DFT results

When an In atom (neighbours O at 2.07, 2.11, 2.19, 2.27, 2.28 and 2.33 Å; nearest metal Zn at 2.99 Å; 6.43 Å from the defect) at an O vacancy holding one H (charge 0; as H on metal; the missing O was bonded to 1 In, 2 Ga and 1 Zn; nearest metals Ga at 1.8 Å, Zn at 2.1 Å, In at 2.3 Å, Ga at 2.4 Å and In at 3.3 Å) in a-InGaZnO$_{4}$ is calculated with DFT-r2SCAN (remark: not checked against measurements; a learned potential made the glass; it may ionize in a larger cell; this method's Ga and In couplings were 30 to 70% too small in two measured radicals; the isotropic part lacks core polarization; this form is never the stable one in HSE06), the ¹¹⁵In isotropic hyperfine coupling constant is 80.2 MHz, the ¹¹⁵In A-tensor principal value (smallest by absolute value) is 79.0 MHz, the A$_{mid}$(¹¹⁵In) (hyperfine principal value of intermediate magnitude) is 79.3 MHz and the principal value of A(¹¹⁵In) with the largest magnitude is 82.2 MHz.
We ran DFT-r2SCAN on an In atom (neighbours O at 2.16, 2.20, 2.21, 2.24, 2.32 and 2.34 Å; nearest metal Ga at 3.06 Å; 2.68 Å from the defect) at an O vacancy with one H 3.7 Å away (charge 0; as H on metal; the missing O was bonded to 1 In and 2 Ga; the metals nearest to the vacant site are In at 1.7 Å, Ga at 1.8 Å, In at 2.7 Å, Ga at 2.8 Å and Ga at 3.2 Å) in a-In–Ga–Zn–O with cation ratio In:Ga:Zn = 1:2:1 (remark: not checked against measurements; a learned potential made the glass; it may ionize in a larger cell; this method's Ga and In couplings were 30 to 70% too small in two measured radicals; the isotropic part lacks core polarization; this form is never the stable one in HSE06) and found that its ¹¹⁵In isotropic hyperfine coupling constant is 167 MHz, its ¹¹⁵In A-tensor principal value (smallest by absolute value) is 167 MHz, its A$_{mid}$(¹¹⁵In) (hyperfine principal value of intermediate magnitude) is 167 MHz and its principal value of A(¹¹⁵In) with the largest magnitude is 168 MHz.